| Crystal | Symmetry | System | Method | Remark | Result | observed |
|---|---|---|---|---|---|---|
| GaAl2Sb3 | P3m1 | tin atom occupying an aluminum lattice site (site 1 of 2), 1 in 8 | PBE | doubtful | computed widest gap near the Fermi level 0.242 eV | - |
| MgZnO2 | Cmmm | - | r2SCAN | - | computed widest gap near the Fermi level 2.596 eV; computed gap between filled and empty levels 2.596 eV | Mg0.5Zn0.5O (alloy): band gap 4.5 eV (film, metastable solid solution) |
| W2S3Se | P-3m1 | neutral Se vacancy, 36-atom cell | r2SCAN | - | computed widest gap near the Fermi level 0.411 eV; computed gap between filled and empty levels 0.411 eV | - |
| MgCdZn2O4 | P3m1 | neutral O interstitial, 32-atom cell | HSE06@PBE | - | computed widest gap near the Fermi level 2.138 eV; computed gap between filled and empty levels 2.138 eV | - |